{"formula": "Nb3Al2C", "sg": "P4132", "xc": "r2SCAN+rVV10", "enthalpy of formation [eV per atom]": -0.56}
{"formula": "orthorhombic Zr5CTe3", "sg": "#25", "xc": "r²SCAN", "enthalpy of formation [eV per atom]": -0.83}
{"formula": "tetragonal BeCdGe2P4", "sg": "#82", "xc": "HSE", "enthalpy of formation [eV per atom]": -0.21}
{"formula": "orthorhombic MgTe2O5", "sg": "#60", "xc": "r²SCAN", "enthalpy of formation [eV per atom]": -1.60}
{"formula": "monoclinic diniobium trioxide", "sg": "#15", "xc": "r²SCAN", "enthalpy of formation [eV per atom]": -2.40}
{"formula": "orthorhombic Li2SiB12C", "sg": "#46", "xc": "r²SCAN", "enthalpy of formation [eV per atom]": -0.18}
{"formula": "trigonal Dy4Be3Al3As9", "sg": "#164", "xc": "r²SCAN", "enthalpy of formation [eV per atom]": -0.87}
{"formula": "(NH4)3CsSn4Cl12", "sg": "I23", "xc": "r2SCAN+rVV10", "enthalpy of formation [eV per atom]": -0.98}
{"formula": "Na2Cu(SO4)2", "sg": "C2/m", "xc": "r2SCAN+U", "enthalpy of formation [eV per atom]": -1.72}
{"formula": "hexagonal NiZn3", "sg": "#194", "xc": "r²SCAN", "enthalpy of formation [eV per atom]": -0.17}
{"formula": "trigonal Ir2Si", "sg": "#164", "xc": "r2SCAN+rVV10", "enthalpy of formation [eV per atom]": -0.38}
{"formula": "trigonal beryllium diboride", "sg": "#164", "xc": "r²SCAN", "enthalpy of formation [eV per atom]": 0.08, "lab value": "BeB2 (phase not stated): formation enthalpy -15.5 kcal/mol (298 K)"}
{"formula": "tetragonal BaNb2O3", "sg": "#139", "xc": "r²SCAN", "enthalpy of formation [eV per atom]": -2.41}
{"formula": "ZrRuB", "sg": "Pmma", "xc": "GGA-PBEsol", "enthalpy of formation [eV per atom]": -0.73}
{"formula": "orthorhombic Hf3NiAs7", "sg": "#62", "xc": "r²SCAN", "enthalpy of formation [eV per atom]": -0.71}
{"formula": "tetragonal Ir2NbGa", "sg": "#129", "xc": "r²SCAN", "enthalpy of formation [eV per atom]": -0.37}
{"formula": "KIrO4", "sg": "I41/a", "xc": "r²SCAN", "enthalpy of formation [eV per atom]": -0.93}
{"formula": "triclinic HgC12F23", "sg": "#2", "xc": "rev-vdW-DF2", "enthalpy of formation [eV per atom]": -1.13}
{"formula": "PbTi2O6", "sg": "P-31m", "xc": "HSEsol", "enthalpy of formation [eV per atom]": -2.45}
{"formula": "CsCuZn2Al2Te6", "sg": "C2221", "xc": "HSE06+D3", "enthalpy of formation [eV per atom]": -0.59}
{"formula": "orthorhombic Sc2Zr3Ge5", "sg": "#63", "xc": "r²SCAN", "enthalpy of formation [eV per atom]": -0.88}
{"formula": "Tl2HfO3", "sg": "Cmcm", "xc": "r²SCAN", "enthalpy of formation [eV per atom]": -2.14}
{"formula": "tetragonal RbBaCaH3S", "sg": "#129", "xc": "r²SCAN", "enthalpy of formation [eV per atom]": -1.04}
{"formula": "tetragonal Mo4AgB4Sb", "sg": "#121", "xc": "r²SCAN", "enthalpy of formation [eV per atom]": -0.34}